Calculated properties

Task: estimate the r2SCAN result for the (110) surface of HfTe4 (space group P4/mcc) (13.8 Å film).
Answer: D(E) averaged from about 0.2 eV below to about 0.2 eV above EF 0.154 states/eV per atom

Task: estimate the r2SCAN+rVV10 result for Cd substituting for In (site 1 of 4) in In4Ga3As3Sb4 (space group P1) (1 in 8) (remark: doubtful).
Answer: substitution energy 0.55 eV

Q: What does HSE06 give for a P substitutional on As (P_As) (next to 2 Si) in Ba3Si2As4 (space group C2/c) (1-in-16 replacement)?
A: The substitution energy is -0.03 eV.

Task: estimate the HSE12 result for the (101) surface of V2Pt (space group I4/mmm) (12.9 Å film).
Answer: D(E) averaged from about 0.2 eV below to about 0.2 eV above EF 0.451 states/eV per atom

Task: estimate the WC result for a neutral Hf vacancy defect (Vac_Hf) in Hf2Zr3MoN6 (space group P31m) (36-atom simulation cell, with respect to the elemental phases) (remark: doubtful: it includes the strain energy of another functional's geometry).
Answer: defect formation energy 5.07 eV

Q: What does HLE17 give for CaY2As2 (space group P4/mbm)?
A: The D(E) averaged from about 0.2 eV below to about 0.2 eV above EF is 0.307 states/eV per atom.

Q: What does r2SCAN give for a neutral Ti antisite on the Ge site (Ti_Ge) in Ti6PtGe2 (space group P-62m) (supercell of 27 atoms)?
A: The D(E) averaged from about 0.4 eV below to about 0.4 eV above EF is 0.957 states/eV per atom.

Q: What does PBEsol give for TiVS3 (space group P21/m) (remark: doubtful: it relaxed to a cell whose proportions differ from the given one's by over 8%)?
A: The D(E) averaged from about 0.4 eV below to about 0.4 eV above EF is 0.603 states/eV per atom.